Q: What does RPBE//rev-vdW-DF2 give for the surface step (CH₃)₃CN* + O* → CH₃C(CH₂)(CH₃)N* + OH* on the (111) face of molybdenum?
A: The activation energy Ea (reference: reactants adsorbed separately) is 1.02 eV.

Task: estimate the r²SCAN+rVV10//rev-vdW-DF2 result for the reaction Ru(dmbd)(CO)3* + O* → Ru(CH3C(CH)C(CH2)CH3)(CO)3* + OH* on Ru(10-11) (dmbd: 2,3-dimethylbutadiene) (remark: the same calculation in rev-vdW-DF2 missed its lab check).
Answer: activation energy Ea (reference: reactants adsorbed separately) 1.69 eV

Task: estimate the rev-vdW-DF2 result for the surface step CH₂CHCH₂* + O* → CH₂CHCH* + OH* on the (111) face of rhodium (remark: this method missed its lab check).
Answer: activation energy Ea (reference: reactants adsorbed separately) 1.48 eV

Task: estimate the optB88-vdW//rev-vdW-DF2 result for the reaction cyclo[CCH(O)CHCH2CHCH]* + O* → cyclo[CCH(O)CHCHCHCH]* + OH* on Ir(211) (remark: the same calculation in rev-vdW-DF2 missed its lab check).
Answer: activation energy Ea (reference: reactants adsorbed separately) 1.38 eV